crystal; system; method; remark; ε∞ (E ⊥ c); out-of-plane optical dielectric constant (parallel to c)
wurtzite GaN with 16.7% Dy on the cation sublattice; stress-free, one quasi-random Ga40Dy8N48 cell; r2SCAN+rVV10; this method missed its lab check; 5.80; 5.91